Within r2SCAN+rVV10, substitutional Sb on the Mn site (SbMn) in MnNi₃S₄ (P-43m, No. 215) (substituted fraction x = 1/4) is found to have a mean density of states in a window of roughly ±0.4 eV centred on E_F of 0.694 states/eV per atom.
Within GGA-PBEsol, Hg₃PbSe₄ (I-42m, No. 121) is found to have a harmonic mean of the directional hole effective masses of 0.855 m0, a Hill shear modulus of 4.63 GPa, an isotropic Young's modulus in the Voigt–Reuss–Hill (VRH) scheme of 13.44 GPa, an elastic stiffness constant C11 of 52.40 GPa, an elastic stiffness constant C12 of 43.26 GPa and an elastic stiffness constant C13 of 42.06 GPa.
Ca4HfNb3N8 (R-3m) was studied in v2-sregTM, where its mean density of states in a window of roughly ±0.4 eV centred on E_F equals 0.305 states/eV per atom.
A neutral N interstitial (Nᵢ) in B₂Ni₇Sc₃ (C2/m, No. 12) (36-atom host supercell) was studied in GGA-PBEsol, where its mean density of states in a window of roughly ±0.4 eV centred on E_F equals 0.548 states/eV per atom.
AsAuKRb (Ama2, No. 40) was studied in PET-OMat-S+D3(BJ) (machine-learned potential), where its formation enthalpy equals -0.5 eV/atom.
Within r2SCAN+SOC, Cr₂MnSe₄ (Fd-3m, No. 227) is found to have a calculated max. energy gap near E_F of 0.385 eV and a calculated energy of the lowest unoccupied state relative to the highest occupied state of 0.385 eV.
Within r²SCAN, substitutional Si on the In site (SiIn) in InPd₂Zn (P4/mmm, No. 123) (substituted fraction x = 1/8) is found to have a lattice constant a of 3.151 Å, a lattice parameter c of 6.245 Å, a ⟨d⟩ from the doped site to its 14 NNs of 2.852 Å and a ΔV_atom/V_atom of -1.124 %.
Cu substituting for Hg in CdHgS2 (R3m) (1 in 7) was studied in GGA-PBEsol (remark: doubtful), where its cell spin magnetic moment equals 0.399 μB and its largest on-site spin moment equals 0.103 μB.
Within LDA, a (0001) slab of BaSn₃ (about 8 Å thick, with gallium in place of the outermost tin) (remark: doubtful) is found to have a mean density of states in a window of roughly ±0.2 eV centred on E_F of 0.382 states/eV per atom.
Within LDA, Co₄InSe₈ (F-43m, No. 216) is found to have a mean density of states in a window of roughly ±0.4 eV centred on E_F of 0.685 states/eV per atom.
Within r2SCAN+rVV10, neutral antisite Ge on the Bi sublattice (GeBi) in BiGaGe₂Te₅ (R3m, No. 160) (relative to the pure elements, supercell of 36 atoms) is found to have a formation energy of 0.3 eV.
Within r²SCAN, the Al₅Co₄Si(010) surface (C2/m, No. 12) (d_slab = 4.0 Å) is found to have a mean density of states in a window of roughly ±0.2 eV centred on E_F of 0.797 states/eV per atom.
Within r2SCAN+rVV10, the (010) surface of Sc7Co2S2 (Imm2) (20.3 Å film) is found to have an electron work function of 3.9 eV.
Within r2SCAN+D3(BJ), HSSeV (Pm, No. 6) is found to have a density of 4.812 g/cc, a mean nearest-neighbor separation of 2.129 Å, a lattice constant a of 5.502 Å, a length of lattice vector b of 3.179 Å, a lattice parameter c of 6.654 Å and a β (conventional cell) of 104.9 °.
Within HSE12, In₂IrMg₄Pd (P-6m2, No. 187) is found to have a calculated bandgap of 0.0 eV.
The (001) surface of ferberite (FeWO4) (P2/c) (4.9 Å film) was studied in r2SCAN+rVV10, where its ionisation energy equals 5.2 eV.